Calculated properties

## MgCu7S6Se2 [P3m1]
PET-MAD-S 1.6 (machine-learned potential) results
lowest Γ-point phonon frequency excluding acoustic modes (imaginary reported as negative): 22.64 cm^-1

## TiO2-II [Pbcn], +1.5% biaxial strain in the (100) plane, other dimensions held
MACE-MPA-0 (machine-learned potential) results
strain energy: 5.940 meV per atom
half-trace of the in-plane stress tensor (compression negative): 5.803 GPa

## Ba3LaTaAl3O12 [Amm2]
MACE-MPA-0 (machine-learned potential) results
arithmetic mean of the Voigt and Reuss shear moduli: 81.93 GPa
E_VRH: 207.3 GPa
VRH Poisson's ratio: 0.265
aggregate compressional wave velocity VP: 6.215 km/s
speed of sound (shear waves, polycrystal): 3.514 km/s
elastic Debye temperature θD: 500.4 K

## Si3C5 [P-43m]
PET-OMat-S (machine-learned potential) results
lowest Γ-point phonon frequency excluding acoustic modes (imaginary reported as negative): 376.3 cm^-1